[HSE06 on r2SCAN geometries] Be-doped Si3Ge (P-4m2, 6.25% of Ge sites substituted, 7.5×10²⁰ cm⁻³), ordered alloy, periodic array of neutral dopants, at the undoped r2SCAN lattice, no spin-orbit coupling (remark: not checked against measurements): energy of the conduction-band valley at fractional position 0.33 along the Γ→Z line relative to the conduction-band minimum, undoped host = 0.179 eV, variation with doping of E_c − E_CBM for the valley at 0.33 of the way from Γ to Z = -0.026 eV